Heusler LiAg2Sn (Fm-3m) by r²SCAN => net magnetization 0.0 Bohr magnetons per atom
ZrTiN (I41md) by r²SCAN => net magnetization 0.0 Bohr magnetons per atom
Sr4Cd3Si5 (P-6m2) by r²SCAN => net magnetization 0.0 Bohr magnetons per atom
orthorhombic GaSc$_2$Te (Cmcm) by HSE06 => net magnetization 0.0 Bohr magnetons per atom